Simulation summary

## Nb2CoIr9 [P4/mmm]
r2SCAN meta-GGA results
formation energy from the elements: -0.42 eV/atom

## WMoB2 [I-4m2]
r2SCAN meta-GGA results
formation energy from the elements: -0.46 eV/atom

## Fe4NiRh5 [P4/mmm]
r2SCAN meta-GGA results
formation energy from the elements: -0.18 eV/atom

## NbPOCl8 [Pnma]
r²SCAN+rVV10 results
formation energy from the elements: -1.47 eV/atom